Calculated properties

Q: What does HSE06-D3(BJ)//r2SCAN+rVV10 with a ωB97M-V cluster correction give for the etch step (*O)3Si(NH2) + HCl(g) → (*O)2SiCl(NH2) + *OH (HCl breaking the Si-O back bond) on α-cristobalite SiO2(101) surface with 4.9 single silanols/nm² (1.63 nm² cell) (remark: r2SCAN+rVV10 missed its lab check on barriers)?
A: The Ea (from the adsorbed state) is 1.52 eV, the transition-state energy relative to the separated reactants is 1.13 eV, the reverse activation energy is 0.08 eV and the overall barrier height (largest energy of any state relative to any preceding state) is 1.52 eV.

Q: What does RPBE//r2SCAN+rVV10 give for the reaction H(g) + Cl* → HCl(g) (abstraction by a radical) at a surface Si atom on Cl-terminated Si(001)-(2×1) under −1.5% biaxial strain (2.29 nm² cell) (remark: r2SCAN+rVV10 missed its lab check on barriers)?
A: The Ea from the adsorbed state is 0.22 eV, the transition-state energy relative to the separated reactants is 0.26 eV, the reverse activation energy from the adsorbed products is 0.96 eV and the energetic span δE, max(Ej − Ei) with state j after state i, desorption included is 0.26 eV.